Rb2NaInICl3 (Pm, no. 6) by HSE => volume 36.7 Å³ per atom